Computed values

With r2SCAN, we obtain for La3MoO6 (space group P1) a net magnetization of 0.00 μB per atom.
With r2SCAN, we obtain for ScIn4N5 (space group No. 58) a net magnetization of 0.00 μB per atom.